Calculated properties

[r2SCAN+rVV10 with HSE06 band edges] tetragonal CsAuCl3 (001)/cubic KHgF3 (100): valence band step from KHgF3 to CsAuCl3 = 0.886 eV, conduction band step from KHgF3 to CsAuCl3 = -0.442 eV